Pt4AsP6N [P1, No. 1] by PET-OMAD-S (machine-learned potential) -> polycrystalline transverse sound velocity 3.099 km/s, Debye temperature from elastic wave velocities 415.8 K
SnInI2Br [Cm, No. 8] by DFT-PBEsol -> polycrystalline transverse sound velocity 1.102 km/s, Debye temperature from elastic wave velocities 108.8 K
Co2SbAsO2 [P21, No. 4] by DFT-PBEsol -> polycrystalline transverse sound velocity 3.155 km/s, Debye temperature from elastic wave velocities 454.2 K
AuFrSe [Cmcm, No. 63] by DFT-PBEsol -> polycrystalline transverse sound velocity 0.802 km/s, Debye temperature from elastic wave velocities 78.54 K
HfLi2K2Te4 [C222, No. 21] by DFT-PBEsol -> polycrystalline transverse sound velocity 1.197 km/s, Debye temperature from elastic wave velocities 124.2 K
SrZnSb [C2/m] by DFT-PBEsol -> polycrystalline transverse sound velocity 1.910 km/s, Debye temperature from elastic wave velocities 207.8 K
Au4Sc2HgAgSi4 [Imm2, No. 44] by PET-MAD-S 1.6 (machine-learned potential) -> polycrystalline transverse sound velocity 1.810 km/s, Debye temperature from elastic wave velocities 231.6 K
OsP4 [C2221] by DFT-PBEsol -> polycrystalline transverse sound velocity 4.157 km/s, Debye temperature from elastic wave velocities 550.7 K
CdCa3F8 [Pm-3m, No. 221] by DFT-r2SCAN -> polycrystalline transverse sound velocity 3.248 km/s, Debye temperature from elastic wave velocities 455.1 K
NiFeV4 [P4/mmm, No. 123] by DFT-PBEsol -> polycrystalline transverse sound velocity 2.664 km/s, Debye temperature from elastic wave velocities 391.0 K
Ba4Zn3HgAs4 [P1] by DFT-PBEsol -> polycrystalline transverse sound velocity 1.755 km/s, Debye temperature from elastic wave velocities 192.4 K
In2ScAlN4 [Cm, No. 8] by DFT-PBEsol -> polycrystalline transverse sound velocity 4.191 km/s, Debye temperature from elastic wave velocities 619.1 K
RuFe2Nb9 [C2/m, No. 12] by PET-OMat-S (machine-learned potential) -> polycrystalline transverse sound velocity 2.542 km/s, Debye temperature from elastic wave velocities 333.8 K
CsSnAlF6 [P1] by DFT-r2SCAN (remark: doubtful) -> polycrystalline transverse sound velocity 1.744 km/s, Debye temperature from elastic wave velocities 222.3 K
Co6ZrHfSc4 [I4/mmm, No. 139] by MACE-MPA-0 (machine-learned potential) -> polycrystalline transverse sound velocity 2.865 km/s, Debye temperature from elastic wave velocities 381.4 K
CaMgTl2Br3Cl3 [P1] by DFT-r2SCAN (remark: doubtful) -> polycrystalline transverse sound velocity 1.631 km/s, Debye temperature from elastic wave velocities 176.9 K
Pt2IrCo2Gd [Imma, No. 74] by MACE-MPA-0 (machine-learned potential) -> polycrystalline transverse sound velocity 2.175 km/s, Debye temperature from elastic wave velocities 284.5 K
Sn3Si7 [Imm2, No. 44] by DFT-PBEsol -> polycrystalline transverse sound velocity 3.174 km/s, Debye temperature from elastic wave velocities 365.6 K
NiPtGeSi [Pmm2, No. 25] by DFT-HSE06 -> polycrystalline transverse sound velocity 2.480 km/s, Debye temperature from elastic wave velocities 345.6 K
Ga2CuLiSe2S2 [C2, No. 5] by SevenNet-0 (machine-learned potential) -> polycrystalline transverse sound velocity 2.231 km/s, Debye temperature from elastic wave velocities 268.0 K
La3Y3MgIn2Al3 [Imm2] by PET-OMat-S (machine-learned potential) -> polycrystalline transverse sound velocity 2.286 km/s, Debye temperature from elastic wave velocities 252.1 K
Au2Pd2Sr2SiGe3 [C2, No. 5] by PET-OMat-S (machine-learned potential) -> polycrystalline transverse sound velocity 1.865 km/s, Debye temperature from elastic wave velocities 226.4 K
KRb3BrCl3F4 [Amm2] by SevenNet-l3i5 (machine-learned potential) -> polycrystalline transverse sound velocity 1.440 km/s, Debye temperature from elastic wave velocities 161.3 K
Ge2SnTe2S2 [Cm, No. 8] by PET-OMAD-S (machine-learned potential) -> polycrystalline transverse sound velocity 1.631 km/s, Debye temperature from elastic wave velocities 186.2 K